Relaxed structures from a DFT study of a Si vacancy near the interface of SiO2 on Si(111)

They can include metastable forms and reference structures, such as a clean host or a free molecule. Learned potentials proposed many of the starting structures, and made any amorphous part.

A periodic cell (H6O85Si181, charge -1, net moment 1 μB), relaxed in r2SCAN:
272
Lattice="11.5491 0 0 0 13.3358 0 -0.2515 0.7446 30.4363" pbc="T T T"
Si 7.567 0.199 0.632
Si 9.53 3.623 0.575
Si 11.42 0.289 0.69
Si 1.945 3.457 0.736
Si 0.022 6.893 0.706
Si 3.741 6.929 0.701
Si 1.836 10.275 0.726
Si 5.59 10.327 0.704
Si 9.58 10.254 0.661
Si 3.761 0.396 0.772
Si 5.656 3.595 0.813
Si 7.613 6.842 0.808
Si 7.578 9.159 1.342
Si 7.627 2.459 1.395
Si 11.447 2.511 1.45
Si 1.829 12.526 1.432
Si 1.885 5.723 1.484
Si 9.599 5.809 1.486
Si 3.732 9.141 1.524
Si 11.477 9.127 1.492
Si 5.644 12.522 1.516
Si 9.512 12.476 1.452
Si 5.647 5.82 1.557
Si 3.801 2.502 1.757
Si 7.619 2.48 3.793
Si 11.446 2.506 3.833
Si 9.562 5.815 3.848
Si 7.593 9.166 3.761
Si 1.822 12.509 3.812
Si 9.516 12.494 3.819
Si 1.849 5.782 3.86
Si 5.663 5.831 3.901
Si 3.743 9.147 3.88
Si 11.454 9.141 3.853
Si 5.662 12.51 3.872
Si 3.767 2.499 4.051
Si 9.526 1.38 4.628
Si 7.614 4.707 4.612
Si 9.506 8.05 4.62
Si 5.687 8.061 4.648
Si 3.731 11.388 4.638
Si 7.594 11.379 4.617
Si 11.444 11.384 4.605
Si 1.798 1.374 4.673
Si 5.717 1.379 4.697
Si 3.758 4.733 4.743
Si 11.46 4.708 4.671
Si 1.819 8.014 4.656
Si 1.8 1.378 7.034
Si 5.699 1.386 7.047
Si 9.516 1.393 7
Si 7.607 4.723 6.983
Si 11.444 4.719 7.029
Si 1.813 8.023 7.028
Si 5.684 8.058 7.014
Si 9.506 8.053 7.001
Si 3.737 11.393 7
Si 7.6 11.398 6.992
Si 11.436 11.393 6.969
Si 3.754 4.729 7.08
Si 3.746 0.28 7.805
Si 7.61 0.279 7.836
Si 11.42 0.266 7.809
Si 1.813 3.608 7.818
Si 5.698 3.616 7.817
Si 9.509 3.614 7.808
Si 3.76 6.949 7.842
Si 7.593 6.934 7.824
Si 11.415 6.936 7.835
Si 1.8 10.269 7.754
Si 5.672 10.287 7.777
Si 9.518 10.283 7.785
Si 1.79 10.271 10.103
Si 5.675 10.29 10.131
Si 3.743 0.29 10.174
Si 7.597 0.322 10.209
Si 11.413 0.278 10.172
Si 1.808 3.617 10.169
Si 5.709 3.624 10.173
Si 9.49 3.633 10.173
Si 3.766 6.935 10.207
Si 7.589 6.934 10.206
Si 11.387 6.927 10.219
Si 9.518 10.3 10.154
Si 3.762 2.541 10.925
Si 11.41 2.515 10.931
Si 3.724 9.189 10.878
Si 7.599 9.186 10.935
Si 1.799 12.485 10.904
Si 5.675 12.501 10.94
Si 1.805 5.843 10.95
Si 11.428 9.169 10.954
Si 9.488 12.512 10.998
Si 7.604 2.546 11.068
Si 5.686 5.807 11.051
Si 9.46 5.808 11.09
Si 3.701 9.212 13.208
Si 11.405 2.53 13.28
Si 3.781 2.571 13.273
Si 1.773 5.844 13.304
Si 7.607 9.195 13.294
Si 11.424 9.184 13.321
Si 1.788 12.49 13.252
Si 5.67 12.495 13.296
Si 5.659 5.812 13.449
Si 9.461 12.547 13.373
Si 7.578 2.689 13.472
Si 9.325 5.773 13.51
Si 1.836 1.416 13.865
Si 5.62 8.11 13.921
Si 5.694 1.397 14.002
Si 3.723 11.4 14.04
Si 11.383 4.75 14.074
Si 9.507 8.046 14.1
Si 1.829 8.073 14.061
Si 11.39 11.417 14.09
Si 9.488 1.457 14.153
Si 3.667 4.775 14.199
Si 7.559 11.383 14.2
Si 7.342 4.847 14.886
Si 1.907 1.374 16.149
Si 5.704 8.111 16.214
Si 5.706 1.413 16.326
Si 0.012 4.742 16.41
Si 1.904 8.069 16.419
Si 3.739 11.382 16.389
Si 11.369 11.384 16.449
Si 9.585 1.444 16.538
Si 9.499 7.973 16.459
Si 3.8 4.753 16.618
Si 7.555 11.368 16.627
Si 5.936 3.711 16.762
Si 7.504 6.707 16.751
Si 3.79 13.623 17.047
Si 1.776 10.306 17.116
Si 0.047 13.651 17.09
Si 1.851 3.474 17.19
Si -0.031 6.969 17.164
Si 7.596 13.68 17.204
Si 3.901 7.074 17.282
Si 5.572 10.192 17.276
Si 9.489 10.162 17.304
Si 9.725 3.676 17.364
O 7.028 6.386 18.341
O 6.456 3.884 18.354
H 3.748 13.651 18.526
O 0.505 0.487 18.68
O 7.42 0.548 18.84
O 1.58 3.004 18.773
O 1.675 10.35 18.757
O 4.198 7.451 18.896
O 5.283 9.878 18.898
O 9.992 3.799 19.008
O 9.581 9.918 18.951
Si 6.722 5.145 19.349
Si 0.272 6.843 19.475
Si 1.2 1.647 19.571
H 1.389 5.906 19.744
Si 4.587 8.733 19.837
O 10.439 6.222 20.126
O 0.667 8.299 20.134
O 8.039 11.673 20.072
Si 9.645 4.804 20.241
Si 1.67 9.581 20.166
Si 8.052 13.28 20.18
O 2.522 1.045 20.286
O 8.043 4.969 20.256
O 9.544 0.503 20.406
O 5.484 5.294 20.436
Si 8.951 10.374 20.362
O 3.2 9.202 20.527
O 0.152 1.949 20.764
O 5.588 8.457 21.108
O 8.039 9.243 21.065
O 1.186 10.646 21.276
O 10.11 10.726 21.411
Si 10.679 0.913 21.471
O 4.777 1.318 21.531
O 7.213 13.714 21.46
Si 3.181 1.408 21.701
O 10.025 4.177 21.667
O -0.098 12.91 21.93
Si 6.751 9.129 22.036
Si -0.074 11.299 22.023
O 2.759 2.911 22.145
Si 5.305 5.445 22.055
Si 6.019 0.8 22.412
O 1.488 6.681 22.48
O 6.709 6.062 22.557
O 4.03 6.344 22.581
O 6.321 10.58 22.614
O 10.114 1.768 22.736
H 0.672 7.032 22.842
O 5.241 4.033 22.856
O 2.664 13.733 22.867
Si 10.48 3.344 22.953
O 0.488 3.542 23.235
O 5.529 12.908 23.309
O 6.576 1.908 23.43
O 7.127 8.352 23.429
Si 2.046 3.379 23.527
Si 2.675 6.281 23.51
O 0.001 10.863 23.566
Si 7.048 6.819 23.932
Si 6.039 11.511 23.897
Si 5.994 3.262 24.056
O 2.615 4.769 24.065
O 9.779 3.931 24.275
Si 2.279 0.674 24.422
O 8.443 6.265 24.577
O 2.327 2.267 24.667
O 7.241 4.014 24.726
O 0.763 13.559 24.692
O 4.833 10.989 24.834
O 2.433 7.145 24.891
O 2.309 10.87 24.944
O 7.337 11.722 24.859
H 9.87 13.042 24.886
O 5.82 6.532 24.982
Si 0.729 10.566 24.962
Si 8.644 4.717 25.075
O 0.611 8.992 25.25
O 4.955 2.969 25.263
O 3.329 13.226 25.373
Si 3.559 11.635 25.595
Si 11.116 13.026 25.646
Si 1.53 7.903 26.011
O 0.028 11.515 26.072
Si 7.56 11.96 26.449
Si 5.768 6.243 26.585
O 8.993 4.647 26.653
O 7.571 13.528 26.83
Si 5.072 3.262 26.852
O 0.41 7.112 26.917
O 8.963 11.274 26.884
O 10.953 13.953 26.949
O 5.835 4.687 27.013
O 7.066 7.03 27.1
O 2.532 8.569 27.102
O 4.403 6.784 27.23
O 3.768 11.417 27.188
O 6.383 11.266 27.285
O 5.893 2.079 27.571
O 3.633 3.326 27.567
O 10.895 3.153 27.771
O 10.67 9.354 27.764
Si 7.27 1.333 27.935
O 1.552 1.797 27.906
O 8.448 2.408 27.884
Si 9.383 3.709 27.915
Si -0.047 1.67 28.03
O 9.508 7.031 28.02
Si 10.954 7.762 28.027
Si 3.794 8.065 27.984
O 4.929 9.207 28.021
Si 5.033 10.818 28.011
Si 9.346 10.248 28.073
Si 8.007 7.6 28.25
O 8.105 9.212 28.229
Si 2.687 2.649 28.68
O 9.226 4.452 29.348
O 7.197 0.723 29.428
O 9.497 11.079 29.448
O 11.076 1.103 29.481
O 0.023 7.586 29.506
O 3.373 7.675 29.486
O 5.059 11.334 29.529
O 3.509 1.588 29.605
O 1.985 3.826 29.571
O 7.318 7.188 29.638
H 1.599 10.971 29.669
H 5.239 4.344 29.766

A periodic cell (H6O85Si181), relaxed in r2SCAN:
272
Lattice="11.5491 0 0 0 13.3358 0 -0.2515 0.7446 30.4363" pbc="T T T"
Si 7.626 0.204 0.649
Si 9.553 3.636 0.558
Si 11.442 0.295 0.694
Si 1.962 3.461 0.735
Si 0.036 6.915 0.729
Si 3.762 6.943 0.732
Si 1.86 10.291 0.715
Si 9.589 10.267 0.665
Si 5.603 10.351 0.681
Si 3.788 0.402 0.783
Si 5.684 3.614 0.809
Si 7.616 6.869 0.835
Si 7.59 9.185 1.345
Si 7.656 2.473 1.383
Si 11.467 2.52 1.443
Si 1.857 12.536 1.433
Si 1.903 5.73 1.479
Si 9.613 5.824 1.474
Si 3.758 9.165 1.515
Si 11.499 9.153 1.483
Si 5.684 12.538 1.503
Si 9.553 12.478 1.481
Si 5.667 5.83 1.581
Si 3.831 2.517 1.747
Si 7.665 2.493 3.779
Si 11.49 2.516 3.822
Si 1.892 5.795 3.846
Si 9.602 5.829 3.834
Si 7.634 9.189 3.755
Si 11.497 9.166 3.836
Si 1.868 12.523 3.81
Si 9.57 12.499 3.836
Si 5.703 5.845 3.913
Si 3.793 9.177 3.86
Si 5.715 12.525 3.857
Si 3.813 2.513 4.04
Si 9.572 1.389 4.612
Si 7.66 4.719 4.597
Si 11.506 4.72 4.647
Si 1.872 8.039 4.607
Si 5.73 8.086 4.63
Si 9.553 8.069 4.594
Si 3.786 11.411 4.626
Si 7.641 11.395 4.62
Si 11.502 11.395 4.614
Si 1.846 1.389 4.662
Si 5.765 1.392 4.677
Si 3.798 4.744 4.732
Si 1.864 1.392 7.022
Si 5.759 1.397 7.025
Si 9.581 1.396 6.977
Si -0.036 4.733 6.999
Si 7.668 4.734 6.96
Si 1.891 8.06 6.961
Si 5.742 8.09 6.987
Si 9.575 8.074 6.97
Si -0.038 11.401 6.975
Si 3.811 11.416 6.984
Si 7.663 11.412 6.992
Si 3.811 4.746 7.062
Si 1.891 10.284 7.743
Si -0.061 0.276 7.794
Si 3.811 0.298 7.796
Si 7.671 0.297 7.821
Si 1.877 3.622 7.8
Si 5.756 3.627 7.78
Si 9.579 3.617 7.756
Si -0.036 6.967 7.755
Si 3.815 6.978 7.786
Si 7.652 6.958 7.766
Si 5.736 10.31 7.782
Si 9.586 10.296 7.774
Si 1.888 3.631 10.15
Si 5.769 3.636 10.129
Si 9.59 3.63 10.104
Si -0.007 6.977 10.114
Si 3.829 6.973 10.136
Si 7.658 6.966 10.13
Si 1.915 10.285 10.094
Si 5.755 10.317 10.142
Si 9.602 10.309 10.141
Si -0.054 0.278 10.154
Si 3.82 0.303 10.166
Si 7.671 0.331 10.194
Si 9.608 5.86 10.839
Si -0.051 2.513 10.902
Si 3.836 2.551 10.911
Si 5.731 5.839 10.929
Si 1.911 5.856 10.932
Si -0.005 9.199 10.903
Si 3.835 9.189 10.918
Si 7.677 9.195 10.917
Si 1.885 12.492 10.898
Si 7.683 2.573 10.998
Si 5.75 12.533 10.965
Si 9.565 12.523 10.98
Si -0.048 2.519 13.247
Si 9.634 5.891 13.165
Si 1.88 12.482 13.248
Si 3.849 2.573 13.262
Si 5.724 5.846 13.291
Si 1.933 5.852 13.302
Si 0.036 9.216 13.258
Si 3.858 9.188 13.272
Si 7.702 9.184 13.275
Si 5.759 12.542 13.335
Si 7.708 2.657 13.392
Si 9.539 12.538 13.352
Si 1.919 1.399 13.873
Si -0.028 4.75 13.995
Si 5.779 8.057 14.038
Si 9.674 8.088 13.972
Si 9.588 1.449 14.142
Si 5.77 1.481 14.055
Si 1.948 8.077 14.081
Si -0.076 11.422 14.078
Si 3.816 11.397 14.061
Si 3.814 4.738 14.232
Si 7.721 4.961 14.159
Si 7.637 11.37 14.184
Si 1.922 1.266 16.157
Si -0.083 4.723 16.333
Si 9.632 7.801 16.294
Si 5.769 1.452 16.389
Si 7.989 5.988 16.39
Si 5.991 7.692 16.35
Si 2.014 8.047 16.446
Si 3.832 11.267 16.407
Si 11.349 11.327 16.436
Si 9.529 1.564 16.516
Si 7.583 11.279 16.594
Si 3.612 4.663 16.697
Si 1.669 3.382 17.143
Si 1.794 10.294 17.128
Si -0.014 13.641 17.079
Si 3.863 13.551 17.062
Si 9.429 3.978 17.228
Si 0.084 6.912 17.16
Si 7.632 13.622 17.174
Si 3.98 6.954 17.326
Si 5.674 9.947 17.262
Si 9.468 10.003 17.256
Si 5.437 3.483 17.644
O 6.282 4.928 18.065
H 3.815 13.609 18.542
O 1.41 2.991 18.74
O 0.478 13.771 18.659
O 7.433 0.479 18.798
O 1.594 10.318 18.757
O 9.696 3.935 18.87
O 4.276 7.311 18.94
O 5.284 9.751 18.881
O 9.494 9.77 18.905
O 5.645 3.039 19.261
Si 0.043 6.805 19.52
Si 1.129 1.619 19.556
Si 6.259 4.528 19.685
Si 4.56 8.643 19.852
H 1.017 5.789 19.982
O 10.087 6.295 20.035
O 8.004 11.595 20.019
O 0.528 8.267 20.112
O 2.493 1.091 20.242
Si 9.359 4.831 20.184
Si 1.589 9.51 20.151
Si 8.013 13.2 20.154
O 7.727 4.842 20.274
Si 8.908 10.291 20.322
O 3.119 9.077 20.442
O 9.507 13.741 20.383
O 0.076 1.886 20.744
O 5.164 5.159 20.701
O 7.982 9.199 21.065
O 5.518 8.452 21.163
O 1.16 10.58 21.281
O 10.097 10.659 21.333
O 7.144 13.658 21.402
Si 10.612 0.85 21.462
O 4.729 1.333 21.535
O 9.871 4.153 21.544
Si 3.136 1.452 21.672
O -0.159 12.854 21.938
Si -0.116 11.239 22.007
O 2.715 2.961 22.102
Si 6.705 9.128 22.059
Si 5.123 5.431 22.301
Si 5.992 0.818 22.377
O 6.586 6.032 22.628
O 1.371 6.918 22.611
O 6.3 10.594 22.621
O 9.991 1.747 22.668
O 3.904 6.412 22.75
Si 10.36 3.332 22.842
O 2.588 13.774 22.822
H 0.621 7.37 23.003
O 0.38 3.488 23.067
O 5.059 4.067 23.166
O 6.591 1.979 23.316
O 5.525 12.955 23.324
O 7.094 8.345 23.439
Si 1.923 3.398 23.454
O -0.058 10.797 23.549
Si 2.517 6.354 23.611
Si 6.011 11.542 23.897
O 2.36 4.814 24.035
Si 6.996 6.823 23.969
Si 5.981 3.198 24.164
O 9.712 3.95 24.174
Si 2.209 0.706 24.382
O 2.24 2.306 24.609
O 8.397 6.258 24.579
O 0.696 13.578 24.656
O 7.222 3.981 24.808
O 4.787 11.03 24.813
O 2.261 10.884 24.928
O 7.31 11.742 24.857
H 9.809 13.07 24.891
O 5.78 6.566 25.029
O 2.384 7.132 25.035
Si 0.683 10.565 24.956
Si 8.63 4.713 25.068
O 0.575 8.999 25.291
O 3.258 13.255 25.331
O 5.047 2.725 25.393
Si 3.507 11.669 25.573
Si 11.066 13.043 25.633
O -0.025 11.53 26.043
Si 1.469 7.927 26.104
Si 7.521 11.994 26.447
O 9.065 4.658 26.624
Si 5.721 6.243 26.622
O 7.509 13.567 26.818
Si 5.08 3.209 26.939
O 8.923 11.315 26.898
O 10.931 13.956 26.948
O 5.769 4.676 27.002
O 0.34 7.121 26.967
O 7.039 6.993 27.142
O 2.466 8.595 27.193
O 3.728 11.458 27.167
O 4.367 6.803 27.267
O 6.34 11.293 27.266
O 3.611 3.292 27.575
O 5.909 2.124 27.791
O 8.477 2.421 27.825
O 10.929 3.152 27.783
O 10.617 9.372 27.776
O 1.55 1.75 27.926
Si 9.418 3.716 27.895
Si 7.306 1.347 27.972
Si -0.051 1.654 28.037
Si 3.766 8.09 28.017
O 4.889 9.244 28.011
Si 4.991 10.854 27.994
O 9.463 7.05 28.098
Si 10.9 7.788 28.074
Si 9.295 10.272 28.075
O 8.051 9.234 28.21
Si 7.959 7.622 28.277
Si 2.674 2.619 28.694
O 9.24 4.449 29.333
O 7.348 14.031 29.448
O 11.061 1.092 29.487
O 0.016 7.632 29.531
O 3.392 7.693 29.525
O 9.461 11.095 29.453
O 5.039 11.371 29.515
O 3.513 1.573 29.615
O 1.978 3.805 29.575
O 7.262 7.236 29.667
H 1.627 10.994 29.658
H 5.267 4.385 29.764

A periodic cell (H6O85Si181, charge +1, net moment 1 μB), relaxed in r2SCAN:
272
Lattice="11.5491 0 0 0 13.3358 0 -0.2515 0.7446 30.4363" pbc="T T T"
Si 7.579 0.199 0.633
Si 9.539 3.627 0.575
Si 11.424 0.286 0.689
Si 1.955 3.454 0.721
Si 0.025 6.895 0.711
Si 3.75 6.934 0.712
Si 1.845 10.277 0.717
Si 5.591 10.332 0.7
Si 9.58 10.253 0.66
Si 3.769 0.394 0.762
Si 5.668 3.598 0.806
Si 7.612 6.846 0.816
Si 7.581 9.163 1.339
Si 7.637 2.46 1.388
Si 11.458 2.51 1.439
Si 1.838 12.525 1.424
Si 1.893 5.72 1.47
Si 9.603 5.813 1.482
Si 3.739 9.148 1.523
Si 11.485 9.132 1.48
Si 5.654 12.524 1.512
Si 9.521 12.472 1.454
Si 5.654 5.819 1.561
Si 3.814 2.501 1.742
Si 7.639 2.477 3.783
Si 11.469 2.502 3.82
Si 1.871 5.781 3.843
Si 9.581 5.815 3.841
Si 11.473 9.144 3.838
Si 7.611 9.167 3.754
Si 1.842 12.508 3.804
Si 9.537 12.487 3.816
Si 5.682 5.83 3.9
Si 3.764 9.154 3.872
Si 5.681 12.508 3.867
Si 3.788 2.496 4.037
Si 9.549 1.374 4.607
Si 7.635 4.704 4.597
Si 11.485 4.706 4.649
Si 1.842 8.017 4.625
Si 5.707 8.065 4.633
Si 9.528 8.052 4.603
Si 3.751 11.39 4.635
Si 7.613 11.378 4.612
Si 11.468 11.381 4.599
Si 1.821 1.372 4.662
Si 5.737 1.377 4.684
Si 3.777 4.729 4.727
Si 1.833 1.373 7.023
Si 5.726 1.38 7.034
Si 9.55 1.379 6.976
Si 7.637 4.718 6.964
Si 11.484 4.715 7.004
Si 1.851 8.031 6.988
Si 5.712 8.065 6.995
Si 9.542 8.053 6.982
Si 3.766 11.391 6.998
Si 7.629 11.39 6.988
Si 11.471 11.384 6.964
Si 3.783 4.728 7.062
Si 3.777 0.278 7.801
Si 7.641 0.275 7.816
Si 11.455 0.257 7.793
Si 1.849 3.603 7.801
Si 5.726 3.612 7.79
Si 9.549 3.602 7.758
Si 7.622 6.936 7.784
Si 11.468 6.939 7.788
Si 3.787 6.955 7.803
Si 1.835 10.261 7.755
Si 5.701 10.288 7.779
Si 9.552 10.277 7.777
Si 5.738 3.621 10.144
Si 9.556 3.61 10.111
Si 1.836 10.258 10.111
Si 5.711 10.291 10.139
Si 9.56 10.288 10.147
Si 3.78 0.281 10.172
Si 7.638 0.3 10.188
Si 11.456 0.259 10.155
Si 1.856 3.612 10.152
Si -0.069 6.941 10.159
Si 7.624 6.944 10.156
Si 3.797 6.95 10.159
Si -0.083 2.494 10.903
Si 3.803 2.532 10.916
Si 1.872 5.835 10.942
Si 9.546 5.818 10.916
Si 3.773 9.181 10.9
Si 7.637 9.18 10.927
Si 1.839 12.47 10.903
Si 7.655 2.541 10.986
Si 5.706 5.82 10.972
Si -0.081 9.159 10.957
Si 5.714 12.505 10.953
Si 9.53 12.5 10.988
Si -0.072 2.496 13.249
Si 3.771 9.193 13.244
Si 3.818 2.557 13.268
Si 1.887 5.839 13.308
Si 9.558 5.818 13.271
Si -0.074 9.154 13.333
Si 7.655 9.179 13.287
Si 1.831 12.455 13.252
Si 5.722 12.502 13.319
Si 7.68 2.587 13.376
Si 5.698 5.832 13.353
Si 9.507 12.509 13.364
Si 1.89 1.376 13.874
Si 5.739 1.432 14.016
Si -0.048 4.714 14.031
Si 5.704 8.084 13.987
Si 9.542 8.009 14.094
Si 1.888 8.062 14.091
Si 3.775 11.393 14.062
Si 11.429 11.383 14.104
Si 9.577 1.418 14.152
Si 3.775 4.737 14.23
Si 7.6 11.362 14.209
Si 7.639 4.829 14.264
Si 1.915 1.298 16.157
Si 5.802 1.434 16.339
Si 5.704 8.078 16.287
Si 0.037 4.715 16.368
Si 9.397 7.678 16.437
Si 3.752 11.383 16.41
Si 9.594 1.474 16.534
Si 1.911 8.077 16.45
Si 11.306 11.284 16.46
Si 8.08 5.423 16.62
Si 7.555 11.313 16.631
Si 3.693 4.746 16.69
Si 0.021 13.592 17.109
Si 3.845 13.643 17.071
Si 1.786 3.396 17.185
Si -0.011 6.92 17.179
Si 1.769 10.321 17.154
Si 7.655 13.639 17.218
Si 9.693 3.763 17.322
Si 3.903 7.064 17.348
Si 9.394 9.96 17.313
Si 5.565 10.168 17.316
Si 5.578 3.557 17.417
O 6.67 5.08 17.737
H 3.823 13.702 18.55
O 0.486 13.771 18.686
O 7.441 0.531 18.835
O 1.508 2.966 18.764
O 1.652 10.37 18.787
O 4.255 7.421 18.943
O 5.259 9.877 18.931
O 5.856 3.31 19.045
O 9.94 3.833 18.968
O 9.496 9.748 18.951
Si 6.482 4.751 19.501
Si 0.221 6.832 19.515
Si 1.161 1.607 19.585
H 1.314 5.888 19.843
Si 4.575 8.732 19.887
O 8.069 11.635 19.993
O 7.941 5.039 20.058
O 10.354 6.231 20.13
O 0.611 8.309 20.113
Si 9.559 4.816 20.205
Si 1.636 9.576 20.189
Si 8.036 13.234 20.187
O 2.496 1.028 20.278
Si 8.934 10.322 20.36
O 9.503 13.83 20.445
O 5.387 5.362 20.517
O 3.158 9.157 20.522
O 0.104 1.924 20.756
O 8.005 9.253 21.122
O 5.562 8.484 21.159
O 1.185 10.634 21.311
O 10.13 10.698 21.347
O 7.138 13.608 21.437
Si 10.645 0.899 21.503
O 4.745 1.311 21.521
O 9.798 4.139 21.629
Si 3.152 1.411 21.699
O -0.132 12.893 21.944
Si -0.093 11.282 22.039
O 2.731 2.925 22.102
Si 6.716 9.169 22.098
Si 5.245 5.516 22.157
Si 5.993 0.808 22.4
O 1.441 6.832 22.528
O 6.684 6.111 22.577
O 3.982 6.426 22.638
O 6.274 10.628 22.636
O 10.09 1.779 22.751
Si 10.409 3.372 22.916
O 5.192 4.089 22.912
H 0.664 7.235 22.922
O 2.618 13.753 22.865
O 0.428 3.631 23.049
O 6.603 1.979 23.313
Si 1.964 3.417 23.45
O 5.511 12.977 23.374
Si 2.61 6.343 23.545
O 7.092 8.393 23.485
O -0.053 10.837 23.575
Si 6.001 11.557 23.932
O 2.525 4.804 24.001
Si 7.031 6.852 23.971
Si 5.995 3.267 24.055
O 9.777 3.975 24.258
Si 2.202 0.708 24.415
O 2.195 2.314 24.609
O 8.428 6.287 24.591
O 7.24 4.023 24.723
O 0.693 13.564 24.669
O 4.783 11.045 24.85
O 7.314 11.732 24.871
H 9.81 13.044 24.897
O 5.795 6.54 24.994
O 2.41 7.145 24.953
Si 0.691 10.575 24.978
O 2.265 10.909 24.95
Si 8.637 4.736 25.084
O 4.974 2.897 25.253
O 0.594 9 25.265
O 3.253 13.28 25.381
Si 3.505 11.689 25.611
Si 11.061 13.033 25.649
Si 1.497 7.917 26.054
O -0.019 11.526 26.075
Si 7.542 11.977 26.461
Si 5.734 6.241 26.599
O 8.998 4.654 26.653
Si 5.057 3.234 26.844
O 7.571 13.548 26.826
O 0.374 7.112 26.932
O 8.938 11.279 26.891
O 10.915 13.968 26.946
O 5.79 4.676 26.985
O 7.043 7.008 27.114
O 2.494 8.585 27.143
O 4.378 6.797 27.241
O 3.731 11.465 27.2
O 6.351 11.303 27.292
O 3.608 3.292 27.533
O 5.885 2.08 27.596
O 10.894 3.158 27.783
O 10.641 9.353 27.769
Si 7.271 1.341 27.942
O 1.536 1.774 27.908
O 8.439 2.426 27.889
Si 9.384 3.719 27.921
Si -0.064 1.667 28.033
O 9.48 7.032 28.043
Si 10.923 7.765 28.043
Si 3.778 8.085 27.994
O 4.903 9.237 27.998
Si 5 10.848 28.008
Si 9.318 10.248 28.075
O 8.073 9.214 28.223
Si 7.979 7.602 28.258
Si 2.677 2.629 28.668
O 7.214 0.72 29.432
O 9.228 4.465 29.352
O 9.477 11.078 29.45
O 11.06 1.095 29.483
O 0.011 7.591 29.513
O 3.388 7.693 29.502
O 5.035 11.344 29.534
O 3.51 1.579 29.595
O 1.991 3.816 29.56
O 7.292 7.196 29.649
H 1.613 10.972 29.661
H 5.254 4.352 29.759
